Computed values

Crystal, Case, Theory, Remark, Solution energy (against a free Co atom) [eV]
Co_i in a-SiCN:H ([H] = 21 at.%), "+2 charge state, Fermi level at the middle of the gap, averaged over supercells using the most stable site in each", HSE06 on r2SCAN geometries, not checked against measurements; the glass is a bond-switching model; the guest binds to a flaw of the glass in some cells; the glass settled further in some cells, -1.43